First-principles data

Q: What does DFT (LDA) give for the 8-formula-unit perovskite SrZrO3 cell containing 2 Nd in place of Sr and 1 vacant Sr site (unstressed, most stable arrangement identified, Pm space group, pseudo-cubic notation with a ≤ b ≤ c) (remark: not checked against measurements)?
A: The lattice parameter along the a axis is 4.019 Å, the b is 4.040 Å, the cell length c is 4.055 Å, the V/Z is 65.83 Å3, the mean octahedron–anion–octahedron bond angle is 152.8 ° and the largest deviation of α, β or γ from 90° is 0.9 °.

Q: What does DFT (r2SCAN) give for O diffusion along the Cu(111)/N-terminated WC-type TaN(0001) coincidence interface (4:3 heterointerface supercell, azimuthal angle 30°, misfit strain of -0.6% and -0.6% accommodated in TaN) (remark: this method missed its lab check; an idealized interface)?
A: The E_m of interstitial O along [-101] is 0.64 eV and the E_m of interstitial O along [1-21] is 0.64 eV.

Q: What does r²SCAN-D4/SMD//B3LYP-D4 with 12 explicit outer waters give for the aqueous equilibrium [Hg(NH2OH)(H2O)5]²⁺ + NH2OH ⇌ [Hg(NH2OH)2(H2O)2]²⁺ + 3 H2O (ligand, in any protonation state: hydroxylamine) (remark: the same calculation in ωB97M-V/SMD missed its lab check; the method's mean absolute error on like measurements is 2.9 log units)?
A: The binding constant expressed as log10 K at 25 °C is 5.7.

Task: estimate the r²SCAN+rVV10 result for the reaction Ni* + 2 Cl* + 2 CH3COOH(g) → Ni vacancy + Ni(CH3COO)2(g) + 2 HCl(g) at a top Ni atom (originally bonded to 5 Cl) on (10-14) NiCl2 (cell area 1.44 nm²) (remark: this method missed its lab check on which materials etch; a structure isn't fully relaxed; another spin state is close in energy).
Answer: overall reaction energy, normalised to the number of atoms removed 3.59 eV